Computed values

freestanding HfO2 membrane with (011) faces and 3 cation layers, derived from the centrosymmetric Pbcn polymorph, Miller indices referred to a 4.9 × 5.7 × 5.2 Å cell, clean surface; r²SCAN+rVV10 (remark: not checked against measurements; it may have no barrier to the lower form; only metastable; the k-mesh can miss a band edge); ionisation energy on the higher-vacuum-level side 6.97 eV; depth of the valence band maximum below the lower of the two surface vacuum levels 6.83 eV; electron affinity of the surface with the higher vacuum level 3.29 eV; E_vac − E_CBM on the side where the vacuum level is lower 3.14 eV; calculated electronic band gap (counting any surface states) 3.68 eV